Calculated properties

Compound, Space group, Case, Functional, D(E) averaged from about 0.4 eV below to about 0.4 eV above EF [states/eV per atom]
Sb3Te2Se2, C2/m, "S substituting for Te, 25% S", revTPSS, 0.344
Nb2CSSe, -, "neutral S-site vacancy in a sheet, 35-atom cell", r2SCAN+rVV10+SOC, 0.290
Si6C, I-4m2, -, GFN1-xTB (tight binding), 0.046
Ti2Pt9In, P4/mmm, -, DFT-PBEsol, 0.409
TaNbN2, P3m1, -, HISS, 0.118
Ni4In2Sn5Bi, P-42m, -, DFT (LDA), 0.434
Pd2CuAl, Pmmm, -, WC, 0.307
SrRu2P2, I4/mmm, "substitutional Cu impurity at the Ru site, 1 in 10", r2SCAN+rVV10, 0.351
MgRhZn, I4mm, "substitutional Ga impurity at the Zn site, 1 in 9", DFT (r2SCAN), 0.274
Zr3PdAl3Ge2, P31m, -, hybrid DFT (HSE06), 0.483
BaPtN, P42/mmc, "Pb substituting for Pt, 1 in 8", GAM, 0.447
hcp Ti, -, "substitutional Zn, 1 in 36", hybrid DFT (HSE06), 0.656
CaIn2, P6_3/mmc, -, LAK, 0.160
monoclinic V6C5, C2/m, "neutral V vacancy (site 2 of 2), 33-atom cell", r2SCAN+rVV10, 0.422
Ta3GeN, Cmcm, "Bi substituting for Ge, 1 in 6", r2SCAN+SOC, 0.406
Ti2VMo2, R-3m, "substitutional Ta impurity at the Ti site, 1 in 14", DFT (r2SCAN), 1.143